Calculated properties

monoclinic TaSe3 in P21/m, conduction-band electrons by HSE06 + SOC => S (300 K, doping 1e+21 cm⁻³) -4 μV/K
TlInS2-III in P63/mmc, holes by HSE06 + SOC => S (300 K, doping 1e+21 cm⁻³) 22 μV/K
Cu2CdO4 in I41/amd, holes by HSE06 + SOC => S (300 K, doping 1e+18 cm⁻³) 784 μV/K, S (300 K, doping 1e+19 cm⁻³) 586 μV/K, S (300 K, doping 1e+20 cm⁻³) 390 μV/K, S (300 K, doping 1e+21 cm⁻³) 206 μV/K
SnAs4Se7 in P-3m1, holes by r2SCAN + SOC (remark: The undoped crystal's own electrons and holes change the coefficient by 10 μV/K or more up to 10¹⁸ per cm³ at 300 K, up to 10¹⁹ at 600 K and up to 10²⁰ at 900 K, and the second set's often at heavier doping and lower temperature too. Those values, of which some even have their sign reversed, hang on the gap, and on giving electrons and holes the same relaxation time. r2SCAN usually makes a gap too narrow. HSE06 gives these bands a gap of 0.42 eV) => S (300 K, doping 1e+21 cm⁻³) 45 μV/K